Crystal  Case  Theory  Minimum C-Co distance between adsorbate C and surface Co [Å]  Largest-magnitude change in C-O bond length on adsorption (signed) [Å]
adsorbed CO on bare Co(0001)  associative (non-dissociative) adsorption at 1.19 nm⁻²  r2SCAN+rVV10  1.96  0.052